Compound	System	Method	Remark	IR intensity per cell with the field normal to the surface [km/mol]
amorphous SiO₂ with a surface OH density of 4.1 nm⁻²	band of the rock of CH3 bonded to N (the 2nd highest in wavenumber of 3 such; one mode per cell) at the reacting site before the step O-H* + (O)2Hf(C5H5)(NMe2)* → (O)3Hf(C5H5)* + HNMe2 (earlier: HfCp(NMe2)3 binds at O-H and loses NMe2 as HNMe2, then the grafted group loses NMe2 as HNMe2 to another O-H), slab model with a cell area of 1.5 nm²	r2SCAN+rVV10	not checked against measurements; one small patch, and a learned potential made the glass	1.2